Formula  Symmetry  Functional  Result
tetragonal TiAg₂Al  P4/mmm  HSE06 hybrid DFT  DOS near E_F (about ±0.2 eV) 0.425 states/eV per atom; spin polarization around the Fermi energy 2.83 %; max. atomic spin moment m_s 1.194 Bohr magnetons
orthorhombic ordered W₀.₅Mo₀.₅SSe  Pmc2₁  PET-OMat-S+D3(BJ) (machine-learned potential)  softest optical mode frequency at q = 0 (negative if unstable) 23.84 1/cm